First-principles data

F4 La1 Lu3 S4 [Imm2] by r2SCAN -> mean distance from Lu to its 3 nearest neighbours 2.242 Å
Lu1 N2 O3 Sc3 [Cm] by r2SCAN -> mean distance from Lu to its 3 nearest neighbours 2.171 Å, mean distance from Sc to its 3 nearest neighbours 2.099 Å